Simulation summary

NiZrHfSi2 (I-4m2) by DFT (PBEsol) → enthalpy of formation -0.45 eV per atom
TiZrN2 (P4/mmm), (110)-plane biaxial strain: -1% by DFT (PBEsol) → strain perpendicular to the (110) plane 0.367 %
Ga2AlPAs2 (I-4m2), -3.6% biaxial strain in the (100) plane by GFN1-xTB (tight binding) → strain energy 23.40 meV atom⁻¹, mean in-plane normal stress in the tension-positive convention -4.663 GPa
GeHfO4 (Cmmm) by DFT (PBEsol) → S-wave velocity of the polycrystalline material 3.808 km/s, Debye temperature derived from elastic moduli 569.5 K
TaYCaBaO6 (F-43m) by GW (G₀W₀@PBE) → theoretical band gap 4.92 eV
GeSiN2O (P21), (010)-plane biaxial strain: -1.5% by DFT (PBEsol) → cell length a 5.292 Å, b 5.001 Å, length of lattice vector c 5.308 Å, theoretical density 3.832 g/cm³, average nearest-neighbor distance ⟨d_NN⟩ 1.694 Å, shortest bond length from Si to its first coordination sphere 1.632 Å
Sr2CuO3 (Immm), +1.5% biaxial strain in the (001) plane by DFT (PBEsol) → DOS within ~0.2 eV of E_F 0.115 states/eV per atom, strain energy 3.383 meV atom⁻¹, mean in-plane normal stress in the tension-positive convention 2.660 GPa
CuNiCo (P3m1), -3% axial strain in the [1-100] direction by DFT (PBE) → DOS within ~0.2 eV of E_F 1.116 states/eV per atom, average band velocity magnitude at E_F 2.911 10⁵ m/s, near-E_F spin polarization -69.11 %, largest local spin magnetic moment μ_spin 1.647 Bohr magnetons, strain energy 6.808 meV atom⁻¹, uniaxial stress (tension positive) -6.652 GPa